compound; space group; system; functional; remark; isotropic ¹³⁷Ba hyperfine coupling a [MHz]; anisotropic ¹³⁷Ba hyperfine parameter b (A∥ = a + 2b) [MHz]
monoclinic HfO2; P21/c; Ba on Hf's site next to interstitial H, charge 0, spin 1/2, about C1 symmetry, nucleus: Ba with 8 O at 2.39 to 3.22 Å and 1 H at 2.95 Å, part of the defect, 4.43 Å from the atom with the most spin; HSE06 hybrid DFT; "this charge is never the stable one; the isotropic part lacks core polarization"; 85.9; 27.1